r²SCAN+D3(BJ)-ATM gives the (110) surface of Cu2HgGeS2Se2 (Fmm2) (14.0 Å film) a surface energy of 0.73 J/m².
DFT (r2SCAN) predicts that the (101) RhPd₄Zn₅ surface (P4/mmm, No. 123) (8.9 Å thick) has a mean distance to the nearest neighbour of 2.544 Å, a distance between the film's outermost nuclei of 8.120 Å and a shortest distance between two atoms of 2.475 Å.
DFT (r2SCAN) predicts that a neutral Pt-on-Al antisite (Pt_Al) in Sr₃Pt₄Al₄ (I4̄2m, No. 121) (33-atom supercell) has a density of states within about 0.4 eV of the Fermi level of 0.405 states/eV per atom.
optB88-vdW gives a neutral S vacancy (V_S) (next to 2 Cu and 2 Rh) in Rh₃Cu₃S₈ (R3̄m, No. 166) (28-atom supercell) a density of states within about 0.4 eV of the Fermi level of 0.558 states/eV per atom.
DFT (PBEsol) predicts that the (001) V₈AlGe₂ surface (C2/m, No. 12) (11.2 Å thick) (remark: doubtful: the cells may be in different spin or electronic states, so their differences needn't come from the stated change) has a density of states within about 0.2 eV of the Fermi level of 0.939 states/eV per atom.
hybrid DFT (HSE06) predicts that the (010) surface of Y3GeTe2 (C2/m) (19.0 Å film) (remark: doubtful: it includes the strain energy of another functional's geometry) has a surface energy of 1.37 J/m².
r²SCAN+D3(BJ)-ATM predicts that a neutral Ta-on-vanadium antisite (Ta_V) (site 1 of 2) in TiTaV₂O₆ (R3, No. 146) (40-atom supercell) (remark: doubtful) has a density of states within about 0.4 eV of the Fermi level of 0.288 states/eV per atom, a spin polarisation near the Fermi level of -33.57 %, a net spin moment of the cell of 14.01 μB and a largest spin moment on one atom of 2.031 μB.
hybrid DFT (HSE06) predicts that a Rb dopant on a Cs site (Rb_Cs) in Cs₂WClBr₅ (I4mm, No. 107) (on 1 of 8 sublattice sites) (remark: doubtful: it relaxed to a cell whose proportions differ from the given one's by over 8%) has a density of states within about 0.4 eV of the Fermi level of 0.175 states/eV per atom.
hybrid DFT (HSE06) gives AgAl (Fd3̄m, No. 227) a calculated band gap of 0.00 eV.
SevenNet-l3i5 (machine-learned potential) gives elpasolite K₂NaCuF₆ (remark: not the ground state) a bulk modulus of 46 GPa.
hybrid DFT (HSE06) gives an Al dopant on a Si site (Al_Si) (site 4 of 9) in Ge₅Si₉C₂ (Pm, No. 6) (on 1 of 18 sublattice sites) a calculated gap between filled and empty levels of 0.000 eV.
DFT (r2SCAN) predicts that the (10-11) surface of ZrTa2Ir2Ga2 (R-3m) (7.4 Å film) has a surface energy of 2.30 J/m².
DFT (r2SCAN) predicts that the (100) face of actinium oxychloride (AcOCl) (P4/nmm, No. 129) (10.5 Å thick) has a surface energy of 0.78 J/m².
In experiments on Co2MnGa (Fm-3m), the ordered moment is 3 μB (L21, for Mn). AM05 gives Heusler Co2MnGa (Fm-3m) a density of states within about 0.4 eV of the Fermi level of 0.752 states/eV per atom, a spin polarisation near the Fermi level of 56.77 % and a largest spin moment on one atom of 2.678 μB.
DFT (r2SCAN) predicts that a neutral Zr-on-V antisite in Zr2V3W (R-3m) (24-atom cell) has a density of states within about 0.4 eV of the Fermi level of 1.301 states/eV per atom.
r²SCAN+D3(BJ)-ATM gives the (010) surface of Bi2SSe2 (Pnma) (4.1 Å film) an electron affinity of 4.19 eV.
AM05 gives the (100) CaMgGa₃ surface (I4̄m2, No. 119) (8.5 Å thick) a work function of 3.24 eV.
PET-MAD-S 1.6 (machine-learned potential) gives Hf₂TiMo₉ (Immm, No. 71) a formation energy of -0.10 eV per atom.
DFT (r2SCAN) gives the (100) matlockite-type BaFCl surface (8.7 Å thick) a mean distance to the nearest neighbour of 2.751 Å, a distance between the film's outermost nuclei of 6.654 Å and a shortest distance between two atoms of 2.527 Å.
DFT (LDA) gives a Sn dopant on a Bi site (Sn_Bi) in YBiO₃ (C2/c, No. 15) (on 1 of 8 sublattice sites) (remark: doubtful: it includes the strain energy of another functional's geometry) a substitution energy of 0.18 eV.
vdW-DF3-opt2 predicts that the (010) AgCdInSe₃ surface (Cm, No. 8) (4.3 Å thick) (remark: doubtful: it includes the strain energy of another functional's geometry) has a surface energy of 0.35 J/m².
PET-MAD-S 1.6 (machine-learned potential) predicts that Sc₂RuIr (Fm3̄m, No. 225) has a volume of 16.4 Å³ per atom.
DFT (r2SCAN) predicts that Co2Al5 (R-3m) has a net magnetic moment of 0.24 μB per atom.
r²SCAN+D3(BJ)-ATM predicts that RhZn2Al6 (P-62m) has a density of states within about 0.2 eV of the Fermi level of 0.293 states/eV per atom.
SCAN+rVV10 gives orthorhombic copper germanate (Pmma, No. 51) (remark: not the ground state) a largest spin moment on one atom of 0.708 μB.
r²SCAN+SOC gives Cd₃ZnS₂Te₂ (P3m1, No. 156) (remark: doubtful: it includes the strain energy of another functional's geometry) a formation energy of -0.66 eV per atom.
HSEsol predicts that a neutral Si vacancy (V_Si) in YOs₂Si₂ (I4/mmm, No. 139) (25-atom supercell) has a density of states within about 0.4 eV of the Fermi level of 0.439 states/eV per atom.
DFT (r2SCAN) gives the (100) AlBN₂ surface (P4̄m2, No. 115) (4.2 Å thick) an ionization potential of 5.54 eV.
r²SCAN50 predicts that Ba₂H₃I (P3̄m1, No. 164) has a calculated widest gap near the Fermi level of 5.528 eV and a calculated gap between filled and empty levels of 5.528 eV.
hybrid DFT (HSE06) predicts that a Ba dopant on a La site (Ba_La) in LaRh₃Ga₂ (P6/mmm, No. 191) (on 1 of 6 sublattice sites) has a density of states within about 0.4 eV of the Fermi level of 0.382 states/eV per atom.
DFT (PBEsol) gives V₁₂Cr₂FeRu (I4/mmm, No. 139) a formation energy of -0.15 eV per atom.
optB88-vdW gives a two-dimensional crystal of WMoSe₂Te₂ (Cm, No. 8) (thickness 1 layer) a mean electron effective mass of 0.50 electron masses.